BaPd₂GeAs [I4/mmm] was studied in r²SCAN, where its ⟨q_Bader⟩(Ba) equals 1.30 e, its ⟨q_Bader⟩(Pd) equals -0.45 e, its ⟨q_Bader⟩(Ge) equals 0.07 e and its ⟨q_Bader⟩(As) equals -0.46 e.

Within r²SCAN, Al₅P₃S₃ [Pmm2] is found to have a ⟨q_Bader⟩(Al) of 2.25 e, a ⟨q_Bader⟩(P) of -2.19 e and a ⟨q_Bader⟩(S) of -1.56 e.

Within r²SCAN, Ta₃Al₃C [Fd-3m] is found to have a ⟨q_Bader⟩(Ta) of 0.82 e, a ⟨q_Bader⟩(Al) of -0.16 e and a ⟨q_Bader⟩(C) of -2.00 e.

tetragonal CsPb2Cl5 [I4/mcm] was studied in r2SCAN+rVV10, where its ⟨q_Bader⟩(Cs) equals 0.87 e, its ⟨q_Bader⟩(Pb) equals 1.32 e and its ⟨q_Bader⟩(Cl) equals -0.70 e.